Computed values

According to r2SCAN, an O atom (bonded to 1 Ga and 3 Zn; 3.13 Å from the defect) at an O vacancy holding two H (charge 0; as two H on metals; the missing O was bonded to 4 Zn; nearest metals Zn at 1.8 Å, Zn at 2.1 Å, Zn at 2.4 Å, Zn at 2.8 Å and Ga at 3.4 Å) in a-InGaZnO (In:Ga:Zn = 1:3:6) (remark: not checked against measurements; a learned potential made the glass; with the core hole its sign may differ) has an initial-state ΔBE(O 1s) vs. the O mean in the defect-free film of -0.42 eV and an O 1s binding energy shift without final-state effects, relative to the same atom in the absence of the defect of 0.08 eV.

According to HSE06, a gold-on-antimony substitution (Au_Sb) in orthorhombic Sb2S3 (4c site, 6-fold coordinated by sulfur, average site–S distance 2.84 Å) has a closest gold–sulfur distance, charge state +2 of 2.35 Å, a distance of the Au atom from the lattice site, charge +2 of 1.01 Å, a closest gold–sulfur distance, charge state 0 of 2.36 Å, a distance of the Au atom from the lattice site, charge 0 of 0.90 Å, a closest gold–sulfur distance, charge state -2 of 2.36 Å and a distance of the Au atom from the lattice site, charge -2 of 1.44 Å.

According to r²SCAN+rVV10, a polar Pca2_1 ZrO2(001) slab between the (110) faces of two molybdenum electrodes shorted together (8 cation planes thick, bcc Mo strained to fit the film, abrupt single-domain model, polarization counted from cubic fluorite, with 1/2 O added and 1/2 H added for each outermost cation at its top interface) (remark: not checked against measurements) has a Δ[(φn,top + φn,bottom)/2] between polarization states (up − down) of 0.06 eV, an energy per unit area for upward polarization relative to downward of -0.13 J/m² and a top-electrode bias that makes the up and down polarization states degenerate, to first order of 0.12 V.

At the r²SCAN+rVV10 level, the band of the Si-O stretch of OH bonded to Si (the lower in wavenumber of 2 such; one mode per cell) at the reacting site before the step O-Hf(C5H5)(NMe2)2* → O-HfH(C5H5)(NMe2)* + MeN=CH2 (earlier: HfCp(NMe2)3 binds at O-H and loses NMe2 as HNMe2) on (101)-oriented alpha-cristobalite SiO2 with 4.9 Q3 Si-OH surface sites per nm² (supercell cross-section 1.6 nm²) shows a bond length averaged over the stretching bonds of 1.634 Å and a Cartesian force constant of the bonded pair projected onto the bond axis of 25.1 eV/Å².

According to HSE06 at r²SCAN's lattice, a missing cadmium atom complexed with an interstitial hydrogen atom (v_Cd–H_i) in CdTe (charge +1, Cs symmetry, local vibrational mode: the 3rd highest of 3 found about its light atoms, a bend or wag of H across its bond to Te) has a vibrational wavenumber in the harmonic approximation using a cell with 64 sites and a single k point of 393 cm⁻¹.

At the r²SCAN with a full core hole level, an O atom (neighbours Ga at 1.84 Å (which has 4 O), Ga at 1.91 Å (5 O), Ga at 1.98 Å (5 O)) in non-crystalline Ga-Zn oxide of metal composition Ga:Zn = 5:1 (sample 5, generated by quenching, no defect introduced, smeared by 1 eV, energy axis anchored to the peak position measured for ZnO) (remark: not checked against measurements; a learned potential made the glass) shows a σ_peak (O K-edge absorption, 1st of 3 peaks) of 1.59 Mb, an O K-edge absorption cross section at the 2nd of 3 peaks of 0.57 Mb and an O K-edge absorption cross section at the 3rd of 3 peaks of 0.54 Mb.

According to RPBE on r²SCAN geometries, platinum diffusion via vacancies in HfC (Fm-3m) (occupying the Hf lattice site, associated with a missing Hf atom) (remark: the same calculation in r2SCAN missed its lab check; an upper bound) has an extrinsic diffusion activation energy (fixed vacancy concentration) of 3.63 eV.

According to rev-vdW-DF2, the reaction AlH3(N(CH3)3)* → AlH2(N(CH3)3)* + H* on Al-terminated Al3Ti(110) precovered with 15.0 F per nm² (1.4 nm² cell) (remark: the layer has a lower arrangement that the search missed; the barrier may be far too high, as the path may not begin at the reactant's lowest pose; the surface itself rearranges; counts from the reactant's rearranged layer; the top may be too high, as its layer is in a higher form than the reactant's; may include a further rebuilding of the surface) has a stretched Al-H bond length in the TS geometry (bond breaking) of 2.40 Å, a TS imaginary mode frequency with a frozen slab (absolute value) of 90 cm⁻¹, a Q_ads^TS (Bader, net) of 0.10 e and a zero-point energy correction to the forward activation energy of -0.05 eV.